Within PBEsol, Y3In2Al2GaN8 in Cm (+2.4% uniaxial strain along [100]) is found to have a unit-cell edge length a of 21.59 Å, a cell length b of 3.188 Å, a cell parameter along the c axis of 5.681 Å, a mass density of 6.269 g/cm³, a ⟨d_NN⟩ of 2.167 Å and a shortest bond length from Al to its first coordination sphere of 2.049 Å.
Within LDA, BAl5N5P in P3m1 (+2.4% uniaxial strain along [0001]) is found to have a unit-cell edge length a of 3.095 Å, a cell parameter along the c axis of 15.54 Å, a mass density of 3.178 g/cm³, a ⟨d_NN⟩ of 1.846 Å, a shortest bond length from B to its first coordination sphere of 1.592 Å and a longest B bond length in the first coordination shell of 1.592 Å.
Within rev-vdW-DF2, Al2B4N5P in Cm (-0.8% biaxial strain in the (001) plane) is found to have a unit-cell edge length a of 14.08 Å, a cell length b of 2.797 Å, a cell parameter along the c axis of 9.410 Å, a mass density of 2.330 g/cm³, a ⟨d_NN⟩ of 1.567 Å and a shortest bond length from P to its first coordination sphere of 1.831 Å.
Within PBE, MoWN2 in #51 (+1.2% biaxial strain in the (010) plane) is found to have a unit-cell edge length a of 5.813 Å, a cell length b of 2.835 Å, a cell parameter along the c axis of 5.009 Å, a mass density of 12.38 g/cm³, a ⟨d_NN⟩ of 2.193 Å and a shortest bond length from Mo to its first coordination sphere of 2.209 Å.